Simulation summary

* KGaCl3 (P21/c): r²SCAN+rVV10 distance to the next valence band 0.00 eV